r2SCAN on HSE06 geometries gives a silicon-for-hafnium substitution neighboring a carbon-for-oxygen substitution in m-hafnium oxide (charge +1, spin 1/2, on the O site with 4 Hf at a mean 2.20 Å, about C1 symmetry, nucleus: O with 3 Hf at 2.01 to 2.13 Å, 3.13 Å from the atom with the most spin) (remark: this charge is never the stable one; in a test radical the isotropic part was over 25% off the all-electron value) a ¹⁷O isotropic hyperfine coupling constant of -4.38 MHz and a ¹⁷O anisotropic HFCC A<sub>aniso</sub> (A∥ = A<sub>iso</sub> + 2A_aniso) of -2.15 MHz.